First-principles data

crystal, space group, system, theory, remark, theoretical VBM–CBM gap [eV]
CaBiS2F, P4/nmm, "two-dimensional crystal, 2 layers", PBE+D3, "doubtful: the k-points may have missed a band edge, or a crossing of bands", 0.49
CoNiSnSi, P4mm, -, DFT (LDA), -, 0.00